Calculated properties

formula	symmetry	method	cell volume per atom [Å^3/atom]
CuSbS4	C2/c	r²SCAN+D4	25.7